Calculations on NbPd4 in I4/m with PET-OMAD-S (machine-learned potential) yield a bulk modulus of 203 GPa.
With r2SCAN meta-GGA, we obtain for Fe2Pt2NiAuCu2 in P-4m2 (2 + 2 superlattice) an energy of formation of -0.16 eV per atom.
Calculations on V5Pd in P4/mmm with SCAN yield a reflectance at 589 nm of 60.33 %, a refractive index at 589 nm of 3.081, an extinction coefficient at 589 nm of 3.796, a refractive index at 193 nm of 0.994 and an extinction coefficient at 193 nm of 2.322.
With DFT (PBEsol), we obtain for AlGaS2Te in Pmm2 (superlattice period 2 + 2) an elastic Debye temperature of 257.7 K.
With DFT (PBEsol), we obtain for Zr2PdPtCu2In2 in P-4m2 (1 + 1 superlattice) an energy of formation of -0.54 eV per atom.
With DFT (PBEsol), we obtain for Pd2Ga3 in P-3m1 a density of states within about 0.4 eV of the Fermi level of 0.272 states/eV per atom.
With RPA@r2SCAN, we obtain for 1T-NbS2 an energy of formation of -1.19 eV per atom. Experiment gives NbS2 (phase not stated) a formation enthalpy of -356 kJ/mol (298.15 K).
Calculations on PdTeSe in P-3m1 (4 + 4 superlattice) with rVV10 yield a density of states within about 0.4 eV of the Fermi level of 0.487 states/eV per atom.
With SCAN, we obtain for Nb3Te in Pm-3n a density of states within about 0.4 eV of the Fermi level of 0.489 states/eV per atom.
Calculations on RbKAgP in Ama2 with HSE06 hybrid DFT yield a calculated band gap of 1.87 eV.
Calculations on Sr2La2LiCuS2Te4 in C2/m (superlattice period 2 + 2) with r2SCAN meta-GGA yield a calculated band gap of 1.20 eV.
Calculations on CaIrPtSi2 in P4/nmm with optB86b-vdW yield a density of states within about 0.4 eV of the Fermi level of 0.368 states/eV per atom.
Calculations on Co2Cu2NiAg in Amm2 (superlattice period 1 + 1) with PBEsol+DMFT yield a largest lasting moment of a d shell in the paramagnet of 1.458 μB, a largest instantaneous moment of a d shell of 1.782 μB and a mass enhancement of the quasiparticles of 5.224.
With SevenNet-0 (machine-learned potential), we obtain for NiGe2 in Fm-3m an energy of formation of -0.22 eV per atom.
Calculations on CsKRbAu3As2 in R3m (superlattice period 1 + 1) with PET-OMAD-S+D3(BJ) (machine-learned potential) yield an energy of formation of -0.43 eV per atom.
With HSE06 hybrid DFT, we obtain for InS in Pnnm a mean electron mass of 0.36 electron masses. Experiment gives it an electron mass of 0.4 m_e (orthorhombic).
Calculations on Sc6Ru4FeCo in Pmmm (superlattice period 1 + 1) with DFT (PBEsol) yield an energy of formation of -0.41 eV per atom.
With HSE06 hybrid DFT, we obtain for Ba2SrMgSe2S2 in Pm (superlattice period 1 + 1) a mean distance from S to its 6 nearest neighbours of 3.043 Å and a mean distance from Se to its 6 nearest neighbours of 3.121 Å.
Calculations on LaAlTeSe in P1 (2 + 2 superlattice) with r2SCAN meta-GGA yield a volume of 27.4 Å³ per atom.
With r2SCAN meta-GGA, we obtain for TaTeSe3 in Ama2 (remark: doubtful: it includes the strain energy of another functional's geometry) an energy of formation of -0.48 eV per atom.
Calculations on HfAuIn in F-43m with WC yield a hole mass (harmonic mean over directions) of 0.544 m_e.
With r2SCAN+rVV10, we obtain for TiPdNiAl in F-43m (remark: doubtful: it includes the strain energy of another functional's geometry) an energy of formation of -0.67 eV per atom.
Calculations on ordered Mn2FeAl0.5Ga0.5 in Pmmm (superlattice period 1 + 1) with DFT (PBEsol) yield a volume of 11.6 Å³ per atom.
Calculations on MgYCuAsP in P3m1 (superlattice period 2 + 2) with PET-OMAD-S (machine-learned potential) yield a volume of 19.2 Å³ per atom.